Relaxed structures from a DFT study of interstitial Zn at the Sb core of the 90° Shockley partial in GaSb (F-43m)

They can include metastable forms and reference structures, such as a clean host or a free molecule. Learned potentials proposed many of the starting structures, and made any amorphous part.

The defect in the dipole's cell (Ga288Sb288Zn), relaxed in r2SCAN:
577
Lattice="21.2393 -21.3152 0.0118 23.7565 21.3152 -0.032 0 0 17.3492" pbc="T T T"
Sb 22.119 -18.209 0.02
Ga 24.595 -17.31 0.018
Sb 16.964 -14.65 0.015
Sb 24.483 -14.653 0.012
Ga 19.471 -13.758 0.018
Ga 26.948 -13.719 0.006
Sb 11.876 -11.119 0.021
Sb 19.434 -11.095 0.013
Sb 26.909 -11.08 0.002
Ga 21.942 -10.212 0.009
Sb 21.968 -7.551 0.011
Sb 29.407 -7.576 -0.007
Ga 16.973 -6.652 0.003
Ga 24.472 -6.66 0.007
Ga 31.899 -6.726 0.007
Ga 9.308 -6.627 0.018
Sb 31.938 -4.091 0.015
Sb 39.21 -4.067 0.019
Sb 9.219 -3.959 0.022
Sb 17.093 -3.989 -0.001
Sb 24.578 -4.001 0.013
Ga 4.162 -3.105 0.021
Ga 19.642 -3.112 0.004
Ga 27.08 -3.1 0.009
Sb 19.989 -0.463 0.004
Sb 41.396 -0.468 0.016
Sb 27.332 -0.441 0.015
Ga 1.263 0.452 0.041
Ga 22.5 0.458 -0.008
Ga 29.835 0.468 0.011
Sb 38.337 3.032 0.004
Sb 22.844 3.104 0.001
Sb 30.416 3.077 -0.016
Sb 15.516 3.236 0.002
Ga 33.055 3.871 0.031
Ga 25.37 4.008 0.004
Ga 40.825 4.002 -0.004
Ga 17.994 4.057 0.001
Sb 33.081 6.574 0.005
Sb 18.069 6.69 0.002
Sb 25.499 6.667 0
Ga 28.022 7.545 0.002
Ga 35.618 7.493 -0.004
Ga 20.552 7.57 -0.004
Sb 20.578 10.218 -0.002
Sb 28.065 10.21 -0.003
Ga 15.615 11.056 0.013
Ga 23.067 11.109 -0.009
Ga 30.585 11.09 0.005
Sb 15.59 13.691 0.042
Sb 23.032 13.765 -0.011
Sb 30.561 13.762 -0.006
Ga 18.057 14.608 -0.001
Ga 25.525 14.654 -0.012
Sb 25.423 17.313 -0.016
Ga 20.418 18.188 -0.004
Ga 34.435 -3.29 0.076
Sb 3.798 -0.447 0.104
Ga 8.602 0.436 0.083
Ga 38.881 0.387 0.113
Sb 34.786 -0.68 0.275
Ga 14.941 0.677 0.34
Ga 12.654 0.668 1.346
Sb 13.225 -3.865 2.008
Sb 11.873 3.159 2.03
Sb 30.629 -11.088 2.145
Ga 13.171 -6.557 2.097
Ga 15.848 -3.048 2.147
Sb 31.021 -0.495 2.134
Sb 37.481 -0.517 2.149
Ga 7.034 4.061 2.127
Ga 14.286 4.152 2.134
Ga 9.419 7.599 2.103
Sb 18.387 -18.2 2.186
Ga 20.873 -17.298 2.188
Sb 20.747 -14.643 2.182
Sb 28.189 -14.616 2.157
Ga 15.646 -13.81 2.184
Ga 23.239 -13.757 2.177
Sb 15.644 -11.119 2.174
Sb 23.194 -11.101 2.174
Ga 33.132 -10.269 2.157
Ga 10.622 -10.174 2.191
Ga 18.165 -10.216 2.183
Ga 25.683 -10.203 2.175
Sb 25.704 -7.552 2.173
Sb 33.121 -7.644 2.157
Sb 10.635 -7.474 2.181
Sb 18.2 -7.541 2.191
Ga 35.593 -6.76 2.231
Ga 20.725 -6.664 2.182
Ga 28.198 -6.673 2.161
Sb 5.466 -3.97 2.198
Sb 20.842 -4 2.193
Sb 28.285 -4.019 2.165
Ga 30.779 -3.15 2.178
Ga 23.364 -3.099 2.182
Ga 38.028 -3.093 2.181
Ga 7.973 -3.023 2.233
Sb 16.396 -0.43 2.248
Sb 23.636 -0.443 2.198
Ga 18.887 0.446 2.205
Ga 26.153 0.474 2.185
Ga 42.574 0.47 2.169
Sb 34.292 2.955 2.226
Sb 4.597 3.103 2.177
Sb 19.144 3.101 2.173
Sb 26.609 3.109 2.172
Ga 36.948 3.821 2.17
Ga 21.638 4.002 2.173
Ga 29.187 3.976 2.176
Sb 36.88 6.54 2.159
Sb 29.285 6.648 2.17
Sb 21.763 6.659 2.167
Sb 14.35 6.764 2.167
Ga 31.839 7.492 2.188
Ga 16.848 7.564 2.169
Ga 24.262 7.562 2.167
Sb 16.858 10.197 2.176
Sb 24.308 10.222 2.165
Sb 31.868 10.19 2.171
Ga 19.337 11.092 2.168
Ga 26.814 11.114 2.163
Sb 19.301 13.738 2.167
Sb 26.795 13.779 2.161
Ga 21.778 14.637 2.16
Ga 29.304 14.678 2.165
Sb 21.674 17.288 2.156
Ga 24.144 18.192 2.153
Sb 23.828 20.853 2.169
Sb 35.596 -4.129 2.283
Ga 5.096 0.461 2.256
Sb 7.683 -0.358 2.42
Ga 33.539 0.367 2.377
Sb 12.662 -0.378 3.876
Ga 12.073 -2.977 4.229
Ga 38.848 0.418 4.201
Ga 10.673 4.112 4.23
Sb 16.973 -14.653 4.346
Sb 24.478 -14.653 4.348
Ga 19.479 -13.762 4.348
Ga 26.957 -13.763 4.341
Sb 19.443 -11.1 4.345
Sb 26.904 -11.117 4.338
Ga 14.387 -10.17 4.331
Ga 21.949 -10.215 4.343
Ga 29.387 -10.244 4.32
Sb 21.981 -7.555 4.343
Sb 29.38 -7.613 4.328
Sb 14.404 -7.474 4.306
Ga 31.88 -6.831 4.323
Ga 24.483 -6.656 4.34
Sb 31.883 -4.218 4.318
Sb 39.227 -4.051 4.336
Sb 24.597 -4 4.34
Ga 27.101 -3.104 4.333
Sb 27.363 -0.451 4.333
Sb 41.377 -0.461 4.314
Ga 29.87 0.422 4.296
Sb 15.432 3.107 4.281
Sb 22.851 3.107 4.344
Sb 38.349 3.057 4.329
Sb 8.204 3.23 4.33
Ga 17.92 3.982 4.333
Ga 25.378 4.015 4.337
Ga 40.844 4.001 4.317
Sb 18.038 6.636 4.334
Sb 10.655 6.742 4.257
Sb 25.509 6.678 4.334
Ga 20.525 7.535 4.334
Ga 35.626 7.491 4.329
Ga 13.13 7.608 4.336
Ga 28.034 7.568 4.33
Sb 13.122 10.231 4.336
Sb 20.565 10.188 4.331
Sb 28.089 10.239 4.329
Ga 15.624 11.052 4.345
Ga 23.053 11.093 4.333
Ga 30.614 11.14 4.328
Sb 23.023 13.75 4.33
Sb 30.625 13.829 4.326
Ga 18.066 14.621 4.336
Ga 25.514 14.641 4.328
Sb 25.403 17.299 4.326
Ga 20.438 18.196 4.323
Sb 22.128 -18.203 4.359
Ga 24.604 -17.303 4.357
Sb 11.878 -11.12 4.352
Ga 16.947 -6.614 4.357
Ga 9.391 -6.507 4.358
Sb 17.032 -3.94 4.37
Sb 9.416 -3.795 4.362
Ga 34.31 -3.29 4.446
Ga 4.133 -3.116 4.356
Ga 19.601 -3.09 4.358
Sb 3.778 -0.456 4.364
Sb 19.941 -0.439 4.443
Ga 15.144 0.434 4.397
Ga 1.27 0.461 4.351
Ga 22.474 0.46 4.395
Sb 30.428 3.048 4.353
Ga 33.066 3.857 4.405
Sb 33.092 6.564 4.376
Sb 15.608 13.681 4.36
Ga 8.794 0.664 4.688
Sb 33.855 -0.691 4.874
Ga 11.073 0.654 5.702
Sb 31.232 -0.642 6.284
Sb 37.767 -0.482 6.41
Sb 11.821 3.144 6.378
Ga 9.428 7.585 6.446
Sb 18.371 -18.207 6.527
Ga 20.863 -17.307 6.529
Sb 20.74 -14.649 6.523
Sb 28.187 -14.606 6.526
Ga 15.7 -13.753 6.512
Ga 23.234 -13.764 6.52
Sb 15.67 -11.079 6.497
Sb 23.188 -11.106 6.516
Sb 30.633 -11.093 6.487
Ga 10.623 -10.179 6.519
Ga 18.189 -10.201 6.512
Ga 25.678 -10.212 6.505
Ga 33.122 -10.237 6.516
Sb 25.699 -7.561 6.509
Sb 33.117 -7.612 6.516
Sb 10.633 -7.48 6.524
Sb 18.223 -7.537 6.507
Ga 35.61 -6.789 6.537
Ga 20.745 -6.659 6.51
Ga 28.193 -6.693 6.5
Ga 13.165 -6.56 6.494
Sb 5.441 -4.003 6.515
Sb 20.868 -4 6.508
Sb 28.265 -4.048 6.503
Sb 13.21 -3.867 6.484
Ga 30.758 -3.232 6.468
Ga 7.936 -3.051 6.512
Ga 23.393 -3.099 6.51
Ga 37.986 -3.148 6.487
Sb 23.726 -0.449 6.528
Ga 26.236 0.474 6.514
Ga 42.567 0.46 6.486
Sb 4.596 3.12 6.518
Sb 19.114 3.092 6.512
Sb 26.61 3.119 6.506
Ga 14.303 4.014 6.467
Ga 21.623 3.993 6.505
Ga 29.167 4 6.488
Ga 37.051 3.97 6.507
Ga 7.045 4.073 6.527
Sb 36.95 6.642 6.496
Sb 14.328 6.664 6.487
Sb 21.753 6.653 6.505
Sb 29.279 6.666 6.5
Ga 16.819 7.524 6.498
Ga 31.821 7.532 6.51
Ga 24.257 7.551 6.501
Sb 16.851 10.163 6.505
Sb 24.304 10.211 6.501
Sb 31.861 10.216 6.502
Ga 19.331 11.069 6.498
Ga 26.81 11.099 6.497
Sb 19.307 13.715 6.491
Sb 26.784 13.761 6.495
Ga 21.778 14.64 6.499
Ga 29.291 14.651 6.49
Sb 21.679 17.296 6.494
Ga 24.152 18.204 6.498
Sb 23.859 20.87 6.506
Sb 35.584 -4.162 6.566
Ga 15.798 -3.009 6.56
Sb 7.351 -0.433 6.619
Ga 4.875 0.46 6.565
Ga 18.642 0.453 6.597
Sb 34.528 3.038 6.572
Sb 16.046 -0.347 6.747
Ga 35.302 0.46 6.759
Sb 11.069 -0.412 8.212
Sb 14.44 -7.52 8.642
Sb 39.22 -4.088 8.639
Ga 11.717 -3.007 8.557
Sb 27.532 -0.448 8.614
Ga 30.125 0.446 8.556
Ga 38.89 0.407 8.604
Sb 30.47 3.091 8.627
Ga 10.687 4.093 8.564
Sb 10.645 6.721 8.613
Sb 22.128 -18.205 8.701
Ga 24.602 -17.304 8.698
Sb 16.969 -14.646 8.688
Sb 24.488 -14.646 8.689
Ga 19.476 -13.755 8.693
Ga 26.954 -13.711 8.682
Sb 11.881 -11.106 8.692
Sb 19.44 -11.09 8.688
Sb 26.919 -11.069 8.677
Ga 14.402 -10.2 8.669
Ga 21.948 -10.206 8.684
Ga 29.412 -10.198 8.655
Sb 29.429 -7.554 8.668
Sb 21.981 -7.544 8.685
Ga 24.489 -6.651 8.68
Ga 31.924 -6.695 8.682
Ga 9.308 -6.625 8.692
Ga 16.976 -6.649 8.678
Sb 9.218 -3.958 8.699
Sb 17.095 -3.986 8.674
Sb 24.608 -3.99 8.682
Sb 31.973 -4.049 8.672
Ga 4.167 -3.105 8.7
Ga 19.643 -3.108 8.68
Ga 27.121 -3.089 8.669
Sb 19.991 -0.459 8.682
Sb 41.397 -0.466 8.657
Ga 1.283 0.456 8.734
Ga 22.503 0.46 8.669
Sb 38.348 3.045 8.676
Sb 8.267 3.113 8.666
Sb 22.846 3.107 8.676
Sb 15.512 3.236 8.678
Ga 33.08 3.908 8.68
Ga 25.373 4.011 8.67
Ga 40.842 4.006 8.671
Ga 17.989 4.061 8.676
Sb 33.097 6.601 8.665
Sb 18.065 6.693 8.675
Sb 25.498 6.67 8.673
Ga 28.022 7.547 8.67
Ga 35.631 7.511 8.662
Ga 13.129 7.57 8.652
Ga 20.549 7.572 8.672
Sb 13.122 10.199 8.659
Sb 20.578 10.217 8.673
Sb 28.066 10.212 8.671
Ga 15.621 11.028 8.671
Ga 23.067 11.109 8.669
Ga 30.584 11.094 8.674
Sb 15.604 13.655 8.683
Sb 23.035 13.763 8.668
Sb 30.56 13.765 8.668
Ga 18.065 14.586 8.652
Ga 25.528 14.654 8.667
Sb 25.427 17.312 8.666
Ga 20.42 18.185 8.657
Ga 34.481 -3.267 8.779
Sb 3.812 -0.447 8.788
Ga 8.601 0.436 8.763
Ga 14.933 0.679 9.018
Sb 34.976 -0.675 9.161
Ga 12.648 0.667 10.026
Sb 37.582 -0.649 10.639
Sb 13.225 -3.864 10.683
Sb 11.871 3.158 10.707
Sb 28.187 -14.615 10.833
Sb 15.647 -11.115 10.847
Sb 23.199 -11.096 10.849
Sb 30.624 -11.09 10.822
Ga 33.119 -10.264 10.839
Ga 25.689 -10.195 10.85
Sb 33.106 -7.638 10.846
Sb 25.717 -7.543 10.847
Ga 28.213 -6.659 10.837
Ga 13.172 -6.555 10.772
Sb 28.311 -4.004 10.838
Ga 38.009 -3.259 10.823
Ga 23.381 -3.092 10.844
Ga 30.815 -3.146 10.849
Ga 15.849 -3.047 10.821
Sb 31.112 -0.494 10.807
Sb 23.705 -0.441 10.836
Ga 26.255 0.463 10.782
Ga 42.551 0.467 10.827
Sb 19.142 3.106 10.847
Sb 26.627 3.109 10.827
Ga 36.932 3.837 10.832
Ga 21.637 4.007 10.845
Ga 29.202 3.969 10.822
Ga 7.033 4.061 10.805
Ga 14.283 4.151 10.81
Sb 29.293 6.645 10.828
Sb 36.882 6.552 10.828
Sb 21.76 6.663 10.843
Sb 14.35 6.761 10.844
Ga 31.84 7.507 10.849
Ga 9.416 7.598 10.778
Ga 16.848 7.561 10.845
Ga 24.261 7.562 10.841
Sb 16.858 10.191 10.849
Sb 24.307 10.221 10.841
Sb 31.868 10.2 10.839
Ga 19.335 11.092 10.841
Ga 26.814 11.113 10.839
Sb 19.297 13.737 10.837
Sb 26.794 13.776 10.84
Ga 21.774 14.637 10.834
Ga 29.304 14.676 10.843
Sb 21.665 17.289 10.826
Ga 24.135 18.193 10.828
Sb 23.811 20.855 10.841
Sb 18.386 -18.2 10.863
Ga 20.874 -17.296 10.867
Sb 20.748 -14.642 10.858
Ga 15.65 -13.806 10.857
Ga 23.241 -13.753 10.854
Ga 10.625 -10.171 10.864
Ga 18.168 -10.213 10.857
Sb 10.636 -7.472 10.855
Sb 18.205 -7.538 10.864
Ga 35.609 -6.871 10.883
Ga 20.731 -6.659 10.854
Sb 35.599 -4.266 10.924
Sb 5.466 -3.973 10.878
Sb 20.855 -3.995 10.862
Ga 7.972 -3.025 10.911
Sb 16.395 -0.429 10.92
Ga 5.1 0.46 10.943
Ga 18.883 0.451 10.878
Sb 34.276 3.009 10.89
Sb 4.599 3.103 10.856
Sb 7.686 -0.36 11.101
Ga 33.568 0.43 11.079
Sb 12.662 -0.38 12.553
Ga 12.074 -2.978 12.905
Sb 41.301 -0.467 12.942
Ga 38.733 0.412 12.905
Ga 29.881 0.484 12.915
Ga 10.672 4.113 12.905
Sb 10.654 6.741 12.931
Sb 22.127 -18.203 13.035
Ga 24.603 -17.3 13.034
Sb 16.962 -14.664 13.021
Sb 24.482 -14.649 13.023
Ga 19.471 -13.768 13.023
Ga 26.96 -13.752 13.016
Sb 11.881 -11.116 13.026
Sb 19.44 -11.105 13.019
Sb 26.915 -11.103 13.013
Ga 14.39 -10.167 13.005
Ga 21.947 -10.217 13.017
Ga 29.399 -10.218 12.996
Sb 21.982 -7.555 13.015
Sb 29.404 -7.579 13.007
Sb 14.407 -7.472 12.98
Ga 24.484 -6.652 13.01
Ga 31.899 -6.741 13.013
Ga 16.95 -6.612 13.029
Ga 9.392 -6.51 13.034
Sb 31.935 -4.107 13.024
Sb 39.219 -4.065 13.025
Sb 24.603 -3.994 13.008
Sb 17.037 -3.938 13.041
Sb 9.417 -3.797 13.039
Ga 4.125 -3.118 13.032
Ga 19.608 -3.087 13.025
Ga 27.11 -3.097 13.001
Sb 3.765 -0.458 13.039
Sb 27.379 -0.438 12.987
Ga 1.252 0.458 13.027
Ga 22.504 0.457 13.034
Sb 15.433 3.105 12.955
Sb 22.858 3.106 13.009
Sb 30.43 3.092 13.026
Sb 38.306 3.059 12.996
Sb 8.205 3.228 13.006
Ga 17.919 3.987 13.009
Ga 25.386 4.008 12.998
Ga 40.822 3.986 12.989
Sb 18.036 6.641 13.014
Sb 33.084 6.601 13.045
Sb 25.513 6.671 13.002
Ga 20.524 7.54 13.01
Ga 35.627 7.496 13.004
Ga 13.128 7.607 13.01
Ga 28.04 7.557 12.997
Sb 13.12 10.229 13.01
Sb 20.56 10.194 13.009
Sb 28.091 10.231 13
Ga 15.627 11.031 13.027
Ga 23.05 11.094 13.009
Ga 30.615 11.135 13.004
Sb 15.611 13.652 13.045
Sb 23.016 13.751 13.007
Sb 30.626 13.825 13.002
Ga 18.06 14.606 13.011
Ga 25.508 14.641 13.004
Sb 25.395 17.298 13.001
Ga 20.421 18.194 12.99
Ga 34.419 -3.285 13.07
Sb 34.781 -0.676 13.119
Sb 19.961 -0.438 13.098
Ga 15.144 0.433 13.07
Ga 33.058 3.912 13.07
Ga 8.796 0.664 13.367
Ga 11.075 0.655 14.378
Sb 30.768 -0.611 15.15
Ga 42.494 0.448 15.148
Sb 11.822 3.146 15.052
Ga 14.305 4.012 15.141
Ga 9.427 7.585 15.118
Sb 18.35 -18.212 15.198
Ga 20.847 -17.315 15.199
Sb 20.731 -14.657 15.197
Sb 28.186 -14.606 15.2
Ga 15.692 -13.759 15.188
Ga 23.226 -13.772 15.193
Sb 15.666 -11.084 15.171
Sb 23.18 -11.115 15.189
Sb 30.631 -11.093 15.16
Ga 10.624 -10.182 15.197
Ga 18.185 -10.205 15.185
Ga 25.669 -10.221 15.178
Ga 33.118 -10.234 15.185
Sb 25.679 -7.574 15.183
Sb 33.113 -7.607 15.189
Sb 10.635 -7.483 15.199
Sb 18.22 -7.54 15.18
Ga 35.612 -6.803 15.219
Ga 20.742 -6.661 15.181
Ga 28.17 -6.714 15.177
Ga 13.166 -6.561 15.17
Sb 35.593 -4.183 15.239
Sb 28.218 -4.074 15.186
Sb 5.439 -4.006 15.188
Sb 20.864 -4.002 15.178
Sb 13.213 -3.867 15.158
Ga 30.703 -3.259 15.188
Ga 37.997 -3.172 15.198
Ga 7.934 -3.052 15.186
Ga 23.389 -3.102 15.179
Ga 15.802 -3.009 15.232
Sb 23.711 -0.452 15.186
Sb 37.864 -0.516 15.202
Ga 4.871 0.457 15.235
Ga 26.212 0.482 15.169
Sb 4.597 3.118 15.191
Sb 19.119 3.091 15.182
Sb 26.601 3.122 15.179
Sb 34.455 3.054 15.227
Ga 21.63 3.989 15.174
Ga 29.155 4.002 15.18
Ga 37.006 3.958 15.194
Ga 7.043 4.074 15.2
Sb 36.94 6.636 15.175
Sb 14.33 6.662 15.16
Sb 21.756 6.651 15.176
Sb 29.276 6.666 15.177
Ga 16.819 7.529 15.182
Ga 24.261 7.545 15.172
Ga 31.818 7.531 15.198
Sb 16.847 10.17 15.197
Sb 24.304 10.206 15.173
Sb 31.86 10.215 15.182
Ga 19.326 11.077 15.178
Ga 26.811 11.093 15.17
Sb 19.294 13.726 15.18
Sb 26.783 13.756 15.167
Ga 21.766 14.645 15.173
Ga 29.289 14.648 15.165
Sb 21.663 17.302 15.169
Ga 24.136 18.205 15.17
Sb 23.811 20.868 15.168
Sb 7.347 -0.435 15.292
Ga 18.657 0.451 15.261
Ga 33.314 -0.541 15.354
Sb 16.058 -0.348 15.416
Zn 35.589 0.69 15.386
Sb 11.07 -0.411 16.885
Ga 11.717 -3.007 17.231
Ga 10.688 4.095 17.237
Ga 14.397 -10.208 17.345
Ga 29.401 -10.215 17.33
Sb 14.438 -7.526 17.317
Sb 8.269 3.114 17.338
Sb 10.646 6.723 17.286
Ga 13.132 7.57 17.322
Sb 13.125 10.199 17.325
